Computed values

- a-InGaZnO<sub>4</sub> (cooling rate 270 K/ps), In atom (bonded to 5 O; to 6 O without the defect; 3.32 Å from the defect) at interstitial H (charge -1; as H on metal; nearest metals Zn at 1.6 Å, In at 1.8 Å, Zn at 3.0 Å, Ga at 3.2 Å and In at 3.3 Å): DFT (r2SCAN) (remark: such values missed their lab check, which had only other elements; a learned potential made the glass; usually not the lowest form at this charge; includes a lasting rearrangement of the glass) C_Q (e²qQ/h) of ¹¹⁵In 260 MHz, quadrupolar asymmetry parameter η<sub>Q</sub> 0.54